reaction MoCp(CO)2(NO)(g) + 7/2 O3(g) → Mo(s) + 4 CO2(g) + 3 CO(g) + 1/2 N2(g) + 5/2 H2O(g) | CCSD(T) with measured sublimation enthalpies | reaction enthalpy at 298 K -29.22 eV
short-circuited RuAl/KNbO3/RuAl (001) heterostructure with Ru-terminated RuAl and with KNbO3 in the tetragonal P4mm phase, 16 cation planes thick, ending in NbO2 below and KO above, CsCl-type RuAl strained to fit the film, abrupt single-domain model, polarized away from the top interface, at the interface that the polarization points toward | r²SCAN+rVV10 (remark: not checked against measurements; the electrode is strained by up to 5.8%) | areal density of contacts from the film's O to the electrode's Ru 12.7 per nm² | shortest length of contacts from the film's O to the electrode's Ru 2.10 Å | mean length of contacts from the film's O to the electrode's Ru 2.10 Å | areal density of contacts from the film's Nb to the electrode's Ru 25.4 per nm² | shortest length of contacts from the film's Nb to the electrode's Ru 2.78 Å | mean length of contacts from the film's Nb to the electrode's Ru 2.78 Å
CH3CHCH adsorbed on Al-terminated D023-ZrAl3(110) | rev-vdW-DF2 | shortest bond from adsorbate C to surface Al 2.03 Å | C-H bond length within the adsorbate 1.10 Å | longest C-C bond length within the adsorbate 1.50 Å
a Ga dangling bond (backed by three N) with added OH near the interface of Si3N4 on the polar faces of GaN, 0.6 Å into the GaN from interface 1, the Ga face, (0001), of GaN against Si3N4 | DFT (r2SCAN) (remark: one site in one model; the passivant also bonds to other atoms; its depth differs with its charge; this method missed its lab check) | O-H bond length (charge state 0) 0.985 Å | harmonic O-H stretch wavenumber (charge state 0) 3330 cm-1 | anharmonic O-H stretch wavenumber (charge state 0) 3031 cm-1 | harmonic O-D stretch wavenumber (charge state 0) 2424 cm-1 | anharmonic O-D stretch wavenumber (charge state 0) 2267 cm-1
otherwise clean GaP(110) surface, reaction C2H5* → H* + C2H4(g) (β-hydride elimination; the group's β H atom goes to a surface P atom that is bonded to its site) at two bonded surface atoms (Ga-C2H5 and bare P), periodic surface cell, 1.25 nm² | r²SCAN+rVV10 (remark: not checked against measurements) | activation barrier 1.12 eV | reverse barrier (from the adsorbed products) 0.50 eV | overall barrier (largest rise from any state to a later one, desorption included) 1.20 eV
Al2O3-on-silicon system with (001) substrate orientation, O atom (bonded to 3 Al at 1.77 to 1.94 Å; 5.1 Å from the defect's centre; 2.7 Å into the amorphous Al2O3 from the interface) at an O vacancy (charge 0; 4.3 Å into the amorphous Al2O3 from the interface) in a stack | HSE06 ΔSCF (remark: atoms' shifts narrowly missed their lab check; one small model of the interface) | core-level O 1s binding-energy shift (relative to the mean line inside the amorphous Al2O3 without the defect) -0.40 eV
w-aluminum nitride, P on the Al site, μ_tot(q = +1) = 1 μB, μ_tot(q = 0) = 0 μB, q = 0 in a metastable atomic configuration | DD-r²SCAN (remark: one charge is never the lowest (negative U); such values missed their lab check) | vertical emission energy if radiative (electron capture at charge +1) 0.21 eV | vertical photoionization energy (electron release from charge 0) 4.71 eV | vertical emission energy if radiative (hole capture at charge 0) 1.93 eV | vertical photoionization energy (hole release from charge +1) 6.44 eV
fragmentation of surface-bound Zr(CH3O)(CH3) into Zr(CH3) and CH3O adsorbates on ZrSi2(021) (Si as the terminating layer, unit cell edges c < a < b) | harmonic transition-state theory on RPBE//rev-vdW-DF2 (remark: the barrier may be too low, as DFT didn't follow the whole path) | log10 of the forward rate constant in s⁻¹ (200 °C) 4.9 | log10 of the forward rate constant in s⁻¹ (300 °C) 6.3 | log10 of the forward rate constant in s⁻¹ (400 °C) 7.3 | log10 of the backward rate constant in s⁻¹ (300 °C, per site at unit coverages) 7.2
aqueous conversion of [TaO(C6H4NO2)(OH)3]⁻ (distorted octahedral, singlet, ligand bound by 1 carboxyl O and 1 ring N) to [Ta(C6H4NO2)(OH)5]⁻ (pentagonal bipyramidal, singlet, ligand bound by 1 carboxyl O and 1 ring N), balanced by liquid water; ligand, in any protonation state: picolinate | ωB97M-V/SMD//B3LYP-D4 with no outer waters (remark: not checked against measurements) | standard Gibbs energy change at 25 °C 24.9 kJ/mol
amorphous In-Zn oxide (In:Zn = 1:1), O atom (of a hydroxyl; neighbours Zn at 2.18 Å (which has 5 O), In at 2.24 Å (5 O), In at 2.25 Å (5 O); H at 0.986 Å; 0.99 Å from the defect) at interstitial H (charge +1; as a hydroxyl; nearest metals Zn at 2.3 Å, Zn at 2.3 Å, Zn at 2.6 Å, In at 2.6 Å and In at 2.8 Å) | DFT (r2SCAN) (remark: such values missed their lab check; a learned potential made the glass) | quadrupole coupling C_Q of ¹⁷O -4.45 MHz | field-gradient asymmetry η 0.66
clean RuO2(110), ordered monolayer of the sulfonic acid C12H26O3S (R-SO3H → RSO3* + H*, R = dodecyl, H* on a surface anion) | optB88-vdW on rev-vdW-DF2 geometries (remark: not checked against measurements; r2SCAN+rVV10's magnetism here may be an artefact; a small difference, which magnifies errors; at one density or more, not every molecule is bonded to the surface; at one density or more, protons moved, so the layer isn't quite the equation's product; at one density or more, without spin, though the layer may be magnetic) | reaction energy per added molecule (on going from 3.40 to 5.10 per nm², negative if favourable) -2.3 eV
intermediate in the aqueous oxidation of the Si-Si bond of SiF3-SiH2CH3 (a cluster model of carbon-doped silicon) by H2O2, 3 further explicit waters, etchant at 1 mol/L, multistep oxidation; at this point: adduct | ωB97M-V/SMD//B3LYP-D4 | Si-Si Wiberg bond order (bond to the leaving group) 0.86 | intrinsic atomic orbital charge on the central Si 1.63 e | intrinsic atomic orbital charge on the leaving Si 0.52 e | Si-O Wiberg bond order (new bond) 0.50
hydroxylated monoclinic ZrO2 (001) facet with 7.5 μ-OH groups per nm², Al atom (in AlCl2; bonded to 2 Cl, and to 3 O of the surface) of the adsorbed product of the step O-H* + AlCl3 → O-AlCl2* + HCl, 0.93 nm⁻² coverage | PBEsol ΔSCF on r²SCAN+rVV10 geometries (remark: its lab check passed, but had no case like this; its calibration, in a metal, may not carry over; the product may have lower forms) | core-level Al 2p3/2 binding energy (from the vacuum level of the adsorbate-free surface, calibrated to one measured line) 78.92 eV
SiO2 on polar 4H-SiC surfaces, Si atom (bonded to 3 O at 1.62 to 1.67 Å and 1 Si at 2.49 Å; 1.3 Å from the defect's centre; 4.6 Å into the amorphous SiO2 from the interface at the C face (000-1) of 4H-SiC) at an O vacancy (charge 0; 4.3 Å into the amorphous SiO2 from the interface at the C face (000-1) of 4H-SiC) in a stack | HSE06 ΔSCF (remark: atoms' shifts narrowly missed their lab check; one small model of the interface; the frozen core made Si's shifts 12% too large in test molecules) | core-level Si 2p binding-energy shift (relative to the same atom without the defect) -0.61 eV
elementary step TiF4* → TiF3* + F* on the Al-terminated (110) surface of Al3Ti at a preadsorbed Al coverage of 17.1 nm⁻², cell cross-section 1.4 nm^2 | harmonic transition-state theory on rev-vdW-DF2 (remark: this method missed its lab check on clean surfaces' barriers; a structure isn't fully relaxed; DFT didn't follow the whole path; may be too fast, as any rise to the separated fragments isn't counted) | log10 of the forward rate constant in s⁻¹ (200 °C) 11.4 | log10 of the forward rate constant in s⁻¹ (300 °C) 11.6 | log10 of the forward rate constant in s⁻¹ (400 °C) 11.7 | log10 of the reaction probability per collision from the gas (300 °C) -0.5
C (carbon) in No. 227, B–Ge defect pair (B(C)–Ge(C)), charge 0, spin 1/2, about C3v symmetry, nucleus: C with 4 C at 1.53 to 1.54 Å, 3.69 Å from the atom with the most spin, mean of 3 alike | PBEsol on HSE06 geometries | isotropic ¹³C hyperfine coupling a 7.05 MHz | axial ¹³C hyperfine coupling b (A∥ = a + 2b) 1.83 MHz | net spin on the atom (in its Voronoi cell) 0.013 electrons
4H-silicon carbide in No. 186, Ti–F defect pair (Ti(Si)–F(i)), 4H polytype, charge 0, spin 1/2, on the quasi-cubic site of Si, about Cs symmetry, nucleus: C with 4 Si at 1.91 to 1.99 Å and 1 Ti at 2.20 Å, 2.2 Å from the atom with the most spin | r²SCAN on HSE06 geometries (remark: this charge is never the stable one; in a test radical the isotropic part was over 25% off the all-electron value) | isotropic ¹³C hyperfine coupling a -6.47 MHz | axial ¹³C hyperfine coupling b (A∥ = a + 2b) 4.17 MHz
ordered Mg0.5Zn0.5Se in No. 115, Cu on the Mg site, ordered alloy | G0W0 from r²SCAN + r²SCAN+rVV10 relaxation energies (remark: less sure for a partly filled d or f shell; the host's gap may be too narrow; not converged with the cell's size; not checked against measurements) | transition level above valence band (0/-1) 1.60 eV
diffusion of the pair of substitutional Cl and a vacancy on Ru sites along the coincidence interface of RuAl(110) with Ti-terminated TiN(111), near-coincidence 13:21 cell, rotated through 11.3°, TiN layer under 1.7% and -1.2% in-plane strain | DFT (PBEsol) (remark: the same calculation in r2SCAN missed its lab check; an idealized interface; a path might leave an antisite behind) | migration barrier (along [001]) 3.93 eV | migration barrier (along [1-10]) 3.93 eV | migration barrier in the easiest direction minus the bulk's 1.57 eV | migration barrier in the easiest direction minus the bulk's, plus the segregation energy -0.68 eV
bilayer of GaSe-type GaInS2 (S-Ga-In-S from the bottom) on SnSe2 midway between AbC AccA and AbC BaaB stacking, stacking written from the bottom layer up, anion sites capitalized, lattice mismatch fully accommodated by strain | HSE06-D3(BJ) on r²SCAN+rVV10 geometries (remark: not checked against measurements; sensitive to the layer spacing, which this method didn't relax) | energy relative to AbC AccA stacking 21.38 meV per unit cell
cleavage of the Si–O bond in the Sn silicate model cluster SiF3-OSn(OH)3 by aqueous H3PO4, plus 3 explicit H2O, etchant conc. 1 M, proceeding associatively | ωB97M-V/C-PCM//B3LYP-D4 (remark: this method missed its lab check; the metal has fewer neighbors than in many solids, so may react far more easily than its film; the metal may hold too few waters; forms with a further bridge, which can be much lower, were left out) | Gibbs energy barrier at 25 °C (largest rise from the reactants or any minimum reached first) 51.0 kJ/mol | log10 of the Eyring rate per bond in s⁻¹ (25 °C, 1 mol/L of etchant) 3.9
vacuum-separated HfO2 (111) slab containing 3 cation planes and constructed from the non-centrosymmetric orthorhombic structure (space group Pca2_1), c-axis polarization, substitution of 2 F for one O on both sides of the slab (4 per side, cell area 45 Å²) | r²SCAN+rVV10 (remark: not checked against measurements; it may have no barrier to the lower form; only metastable) | mean bond length of F bound to 1 cation (at the polarization's negative face) 1.88 Å | mean Bader charge of F bound to 1 cation (at the polarization's negative face) -0.64 e | mean bond length of F bound to 2 cations (at the polarization's negative face) 2.16 Å | mean Bader charge of F bound to 2 cations (at the polarization's negative face) -0.74 e | mean bond length of F bound to 3 cations (at the polarization's negative face) 2.19 Å | mean Bader charge of F bound to 3 cations (at the polarization's negative face) -0.77 e
zinc-blende cadmium telluride, Re on the Cd site | r²SCAN+rVV10 (remark: the spin is unsure) | unpaired electrons (charge +1) 0.0 | unpaired electrons (charge 0) 1
non-polar orthorhombic (Pbcn) HfO2 with Sr on 3.12% of the cation sites, compensating vacancies on 1.56% of the O sites and uncompensated vacancies on 3.12% of the O sites, 0 GPa, Hf31SrO61 quasirandom supercell, single configuration | HSE06 on r²SCAN+rVV10 geometries (remark: not checked against measurements; an electronic state is unsure) | energy relative to the polar Pca21 phase 40.6 meV per formula unit
Me3SiH on bare Al(111), molecular adsorption, coverage 0.91 nm⁻² | vdW-DF2 (remark: the same calculation in r2SCAN+rVV10 missed its lab check) | adsorption energy (negative if bound) -0.33 eV
polar orthorhombic (Pca21) HfO2 with Sc on 12.5% of the cation sites and compensating vacancies on 3.12% of the O sites, (111) film at -2% biaxial strain, one quasi-random Hf28Sc4O62 cell, uniform polarization reversal through the tetragonal structure | DFT (PBEsol) (remark: the same calculation in r2SCAN+rVV10 missed its lab check; includes an atom's hop to another site; the tetragonal structure is distorted; real films switch at far lower fields) | intrinsic coercive field from the path's steepest slope (forward) 22.8 MV/cm | intrinsic coercive field from the path's steepest slope (backward) 20.3 MV/cm
Al on Zn's site near the interface of amorphous Al2O3 on amorphous InGaZn4O7, 6.9 Å into the amorphous InGaZn4O7 from interface 2, at a site bonded to 4 O | TASK (remark: one site in one model; shallow levels aren't counted) | stable charge across the gap of amorphous InGaZn4O7 1 e
0.781 at.% O-substituted Ge (Fd-3m, impurity density 3.4×10²⁰ cm⁻³), periodic array of neutral dopants, at the undoped r2SCAN lattice, site symmetry mm2, no spin-orbit coupling, conduction band edge taken at L | LAK on r²SCAN geometries (remark: not checked against measurements; another form is close in energy, and other methods may prefer it; other states lie between the host-like edges; its carriers are neither clearly free nor bound) | theoretical change in the band gap on doping (between the host-like band edges) 0.085 eV
In-Ga-Zn oxide (amorphous, 3:2:1 metal atomic ratio), O atom (bonded to 2 In and 1 Ga; 3.18 Å from the defect) at an O vacancy holding one H (charge +1; as H on metal; the missing O was bonded to 4 In; nearest metals In at 2.0 Å, In at 2.2 Å, In at 2.2 Å, In at 2.3 Å and Ga at 3.3 Å) | DFT (r2SCAN) (remark: such values missed their lab check; a learned potential made the glass) | quadrupole coupling C_Q of ¹⁷O 4.85 MHz | field-gradient asymmetry η 0.41
a-InZnO (In:Zn = 1:5), Zn atom (bonded to 4 O at 1.88 to 2.12 Å), quenched structure 3, no defects | r²SCAN with semicore states (remark: such values missed their lab check; a learned potential made the glass) | quadrupole coupling C_Q of ⁶⁷Zn 40.7 MHz
TiSi2 (titanium disilicide) in No. 63, randomly distributed O interstitials, 6.1 per 100 lattice sites, begun on the site that a later DFT search found | LDA on PBEsol geometries | change in energy per interstitial (if begun instead on the site that a learned potential chose) 0.11 eV
aqueous Ga–P oxidation reaction between H2O2 and the Ga(OH)2(H2O)–PH2 molecular cluster model of GaP, multistep oxidation in 1 M etchant with 6 extra explicit solvent waters | ωB97M-V/SMD//B3LYP-D4 (remark: this method missed its lab check; probably too high, as this functional overestimates saddles with a long O-O bond; includes the metal's uptake of water; the metal may hold too few waters) | electronic energy of the third transition state relative to the separated reactants (P-O forms, Ga-P breaks, O-O breaks and H transfer) 37.6 kJ/mol